First-principles data

DFT (LDA) run on BaSr2Ti3O9 (space group P3m1) finished: CBM effective mass = 0.92 m_e
MACE-MPA-0 (machine-learned potential) run on Zn2Hg3Te5 (space group Imm2, no. 44) finished: Debye temperature from elastic constants = 158.9 K
PBEsol+U run on MgCoGeO4 (space group Imma), Ga substituting for Ge, 1 in 4 (remark: doubtful) finished: cell spin magnetic moment = 0.000 μB, largest atomic spin magnetic moment = 2.803 μB
revTPSS run on Si2CGe (space group P3m1, no. 156), neutral Si monovacancy (site 5 of 6), 36 atoms/cell finished: N(E) within ~0.4 eV of EF = 0.252 states/eV per atom
DFT-PBEsol run on Sn2Ge3Si3 (space group P3m1), Ga substituting for Sn (next to 1 Ge and 3 Si), 1 in 8 finished: lattice parameter a = 4.065 Å, c-axis length = 13.44 Å, mean distance between the dopant and its 4 nearest neighbours = 2.415 Å, ΔV/V (per-atom volumes) = -1.661 %
HSE06@PBE run on Zn2MgO3(010) slab (space group Imm2, no. 44), 9.7 Å thick finished: IP = 7.7 eV
PET-OMAD-S (machine-learned potential) run on beta-Ge3N4 (space group P63/m) finished: cell volume per atom = 12 A^3/atom
DFT-PBEsol run on Ni4MoTi(110) slab (space group C2/m, no. 12), 5.0 Å thick finished: surface energy per unit area = 3.0 J m⁻²